Computed values

## AlP (F$\bar{4}$3m, #216), under (111)[11$\bar{2}$] shear, all other stress components relaxed
r²SCAN results
bond distance r_Al–P (bond with the largest elongation, shear strain 38.5%): 2.438 angstrom
bond distance r_Al–P (bond with the largest elongation, shear strain 42%): 2.446 angstrom
bond distance r_Al–P (bond with the largest elongation, shear strain 45.5%): 2.454 angstrom
bond distance r_Al–P (bond with the largest elongation, shear strain 49%): 2.459 angstrom